Simulation summary

an extra Zn atom in amorphous ZrO2, mean over cells' lowest sites by DD-PBE0 on r²SCAN geometries (remark: not checked against measurements; a learned potential made the glass; charge or spin leaves the guest in some cells; a charge between them is left out, as it didn't stay on the guest) -> ε(2+/0) − Ev 4.39 eV
a-SiO2 (4.1 OH/nm²), reaction [C4H9O3P]H* + Mo(NtBu)2(NMe2)2 → [C4H9O3P]Mo(NtBu)2(NMe2)* + HNMe2 (Mo(NtBu)2(NMe2)2 = bis(tert-butylimido)bis(dimethylamido)molybdenum) at a full inhibitor layer of butylphosphonic acid (bound by BuPO3H2 + OH* → PC4H10O3* + H2O; 3.4 per nm²), slab cell with a surface area of 1.45 nm² by r²SCAN+rVV10 (remark: not checked against measurements; from a constrained structure, not a true saddle; one patch of a glass that a learned potential made; the slab has a lower form) -> TS energy relative to separated reactants -0.99 eV
the reaction CHCHCHCHC* + O* → CCHCHCHC* + OH* on Co(0001) by harmonic transition-state theory on optB88-vdW//rev-vdW-DF2 (remark: the same calculation in rev-vdW-DF2 missed its lab check on barriers; the program warned about an electronic state) -> log10 of the forward rate constant in s⁻¹ at 200 °C, per site at unit coverages 2.8, log10 of the forward rate constant in s⁻¹ at 300 °C, per site at unit coverages 4.7, log10 of the forward rate constant in s⁻¹ at 400 °C, per site at unit coverages 6.0, log10 of the reverse rate constant in s⁻¹ at 300 °C, per site at unit coverages 3.1
SiH3OC(CF3)(CHC(CF3)(O))* → SiH2OC(CF3)(CHC(CF3)(O))* + H* on Ir(211) by harmonic transition-state theory on rev-vdW-DF2 (remark: this method missed its lab check on barriers; a pose with a barely broken bond is lower; it probably has a faster way to split; the saddle is mainly another motion than the bond's breaking) -> log10 of the reverse rate constant in s⁻¹ at 300 °C, per site at unit coverages -3.3
the reaction CH3CCH* → CH3CC* + H* on Al/Co-terminated CoAl(110) by rev-vdW-DF2 (remark: not checked against measurements) -> reaction energy for separately adsorbed reactants and products 0.12 eV
alpha-TeO2 in P41212, H on O's site by r²SCAN with HSE06 band edges (remark: the host's gap may be too narrow; the carriers probably lie mostly on the host's atoms; this method missed its lab check) -> ε(+/-) − Ev 2.92 eV, Ec − ε(+/-) 1.25 eV
initially bare Ge(100), with buckled dimers (p(2×2)), after adsorbing 1.6 HCl per nm², 1.28 nm² cell by r²SCAN+rVV10 -> ⟨q_Bader⟩ before modification, surface Ge sites taking up 1 added Cl 0.10 e, average Bader charge on surface Ge atoms with 1 added Cl, after surface modification 0.48 e, mean d(Ge–Ge) of intact back bonds, pre-modification, surface Ge receiving 1 added Cl 2.528 Å, mean d(Ge–Ge) of intact back bonds, post-modification, surface Ge with 1 added Cl 2.473 Å
anatase TiO2 with 3 Si for Ti in 8 formula units, one quasi-random cell, stress-free, space group P2, the ideal anatase cell's axes a ≤ b by DFT-PBEsol (remark: the same calculation in r2SCAN+rVV10 missed its lab check) -> soft-mode frequency along the a axis 350 cm^-1, polar soft-mode frequency ωSM along b 350 cm^-1, ω_soft (E ∥ c) 422 cm^-1, ratio of the soft-mode dielectric strength to the ionic permittivity along a 0.11, fractional soft-mode contribution to ε_ion along b 0.11, fraction of the c-axis ionic permittivity due to the soft mode 0.34
B2 RuAl in Pm-3m, No. 221, crystal structure from r2SCAN by HSE06 + Boltzmann transport with a constant mean free path (remark: not checked against measurements) -> transverse orbital magnetoresistance ratio averaged over three axes for field times mean free path of 100 T nm 0.59 %, transverse orbital magnetoresistance ratio averaged over three axes for field times mean free path of 1000 T nm 13 %, orbital LMR at B × MFP = 100 T nm (mean of three axes) 0.17 %, orbital LMR at B × MFP = 1000 T nm (mean of three axes) 2.5 %
Ir2 adsorbed on single-layer 1T-PtSe2, lowest-energy isomer identified, without surface reaction by HSE06+D3(BJ)//r²SCAN+rVV10 (remark: the same calculation in r2SCAN+rVV10 missed its lab check; rests on an intact structure that is metastable against reacting with the surface; the flat form isn't level) -> binding energy per atom relative to isolated adatoms (positive = bound) 0.84 eV, adatom detachment energy (one atom, final state an isolated adatom) 1.68 eV, average energy per atom needed to remove all atoms of the cluster from the surface to vacuum as free atoms 3.39 eV
surface reaction C2H5_ads → CH3_ads + CH2_ads at the N/Ti-terminated (100) surface of TiN by harmonic transition-state theory on rev-vdW-DF2 (remark: this method missed its lab check on barriers) -> lg(k_fwd/s⁻¹) at 200 °C -11.9, lg(k_fwd/s⁻¹) at 300 °C -7.6, lg(k_fwd/s⁻¹) at 400 °C -4.6, log10 of the reverse rate constant in s⁻¹ at 300 °C, per site at unit coverages 2.2
Ce-substituted Pca2₁ HfO2, 12.5% of cation sites, (111) thin film under -2% biaxial strain, one quasirandom Hf28Ce4O64 supercell by r²SCAN+rVV10 (remark: not checked against measurements) -> average clamped static dielectric constant 22.7, low-frequency dielectric constant along the growth direction at constant strain 24.1, mean high-frequency relative permittivity 5.03, κ along the long axis a (static, fixed strain) 19.9, static dielectric constant along b at fixed strain 23.7, static dielectric constant along the polar c axis at fixed strain 24.6